Simulation summary

Q: What does the study of a defect (r²SCAN, along one configuration coordinate) give for P replacing S in Zn2BeS3 [Cmc21, #36]?
A: The room-temperature linewidth of the acceptor emission band is 0.39 eV and the Huang-Rhys factor of the defect is 10.2.

Q: What does r²SCAN with independent particles and HSE06's gap give for BaNb2O4 [Pbcm, #57] (gap: HSE06, wavelength: 589, thickness: 500)?
A: The spread in the absorption edge across light polarizations is 0.27 eV, the α(589 nm) is 13.64 per μm, the photovoltaic efficiency limit for an absorber thickness of 500 nm is 27.2 % and the ε∞ (IPA) is 7.76.

Task: estimate the DFT (r2SCAN) result for Re2RuC [P-6m2, #187].
Answer: net spin moment 0.00 μB/atom

Task: estimate the hybrid DFT (HSE06) result for Ni6Cr2O9 [P-31m, #162].
Answer: V/N 9.5 Å^3/atom

Task: estimate the DFT (r2SCAN) result for CoNi4BiSb4 [Cmcm, #63].
Answer: compression modulus 113 GPa

Q: What does the study of doping limits (r²SCAN+rVV10, against HSE06's band edges) give for MgBe2P2 [P-3m1, #164]?
A: The p-type doping limit relative to the valence band maximum is -0.61 eV and the depth of the n-type pinning level below the bottom of the conduction band is -0.02 eV.

Task: estimate the DFT (r2SCAN) result for Ta2RuAu [P4/mmm].
Answer: V/N 16.6 Å^3/atom

Q: What does DFT (r2SCAN) give for Ti2TaN3 [P-3m1, #164]?
A: The modulus of elasticity in shear is 174 GPa and the Young's modulus E is 439 GPa.